DFT results

Compound, Symmetry, Functional, Result
Sr2Pd6GaSi, "C2/m, no. 12", DFT-r2SCAN, resistivity times mean free path along worst axis 29.0 ×10⁻¹⁶ Ω m²
TiNb, "P2_1/m, no. 11", DFT-r2SCAN, resistivity times mean free path along worst axis 17.4 ×10⁻¹⁶ Ω m²; spin polarisation of current 8 %
La5Y3, "P4/mmm, no. 123", DFT-r2SCAN, resistivity times mean free path along worst axis 99.2 ×10⁻¹⁶ Ω m²
NiRh4Zn2Ge, P4/mmm, DFT-r2SCAN, resistivity times mean free path along worst axis 24.0 ×10⁻¹⁶ Ω m²; spin polarisation of current 43 %
Sc2Ni2Bi, "P4/mbm, no. 127", DFT-r2SCAN, resistivity times mean free path along worst axis 23.4 ×10⁻¹⁶ Ω m²
Ho2RuB6, "Pbam, no. 55", DFT-r2SCAN, resistivity times mean free path along worst axis 110 ×10⁻¹⁶ Ω m²
Er2Cr2C3, "C2/m, no. 12", DFT-r2SCAN, resistivity times mean free path along worst axis 54.3 ×10⁻¹⁶ Ω m²
LaMg4Zn8, "I4/mmm, no. 139", DFT-r2SCAN, resistivity times mean free path along worst axis 23.5 ×10⁻¹⁶ Ω m²